When Nb4WC2N3 (P-6m2) is calculated with r2SCAN, the near-Fermi-level density of states (DOS, window half-width ≈ 0.2 eV) is 0.345 states/eV per atom.
When IGZO (R3m) is calculated with r2SCAN, the calculated min. direct gap is 1.720 eV. Experimentally, InGaZnO4 (R-3m) has a band gap of 3.5 eV (single crystal).
We ran r2SCAN on ordered Ba0.25Ca0.75Se (Pm-3m) and found that its hole effective mass (harmonic mean over directions) is 0.459 m₀, its Hill-averaged shear modulus GH is 30.45 GPa, its VRH-averaged elastic modulus E is 75.19 GPa, its maximum zone-centre phonon frequency ω_max of the modelled cell is 190.1 cm⁻¹, its mixing enthalpy with respect to Fm-3m BaSe and Fm-3m CaSe is 96.55 meV per atom and its Poisson's ratio (Voigt–Reuss–Hill average) is 0.235.
When Nb2CoIr3 intermetallic (R-3m) is calculated with PBEsol (remark: without LO-TO splitting), the highest Γ-point phonon frequency is 336 cm⁻¹.
We ran PET-MAD-S 1.6 (machine-learned potential) on the rhodium gallium sulfide RhGaS (Pmn2_1) (uniaxial strain ∥ [010]: -2%) and found that its mean atomic volume is 16.3 Å³ per atom.
We ran MS-B86bl on Li5AuCu4 intermetallic (Cmmm) and found that its near-Fermi-level density of states (DOS, window half-width ≈ 0.2 eV) is 0.292 states/eV per atom.
When NaBiF4 (I41/amd) (on the lattice of AgBiF4) is calculated with HSE06, the calculated band gap is 6.01 eV.
When Pb2SnS2Te (P-3m1) is calculated with HSE06, the calculated band gap is 0.57 eV.